{"formula": "a-InGaZnO4 cooled at a rate of 3 × 10¹² K/s", "case": "O atom (bonded to 1 In and 3 Zn at 2.00 to 2.18 Å), defect-free, quenched sample 5", "xc": "LAK on r2SCAN geometries", "remark": "such values missed their lab check; a learned potential made the glass", "electric quadrupole coupling constant C_Q of the O-17 nucleus [MHz]": 2.38}
{"formula": "reaction Rh(hfac)* + O* → Rh* + CF3C(O)2CHC(CF3)O* on Rh(111)", "case": "hfac: hexafluoroacetylacetonate", "xc": "RPBE//rev-vdW-DF2", "remark": "this method puts whole depositions too far uphill", "ΔE of reaction with adsorbates at infinite separation [eV]": 0.87}